{"compound": "ordinary Ge–Ge bond carrying an added O atom near the GeO2/Ge(001) interface, with the GeO2 nitrided", "system": "1.1 angstroms inside the germanium from interface 2", "method": "r2SCAN", "remark": "one site in one model; shallow levels aren't counted; the defect moves or rebonds away from this site", "thermodynamically stable charge state across the entire band gap of Ge [e]": 0.00}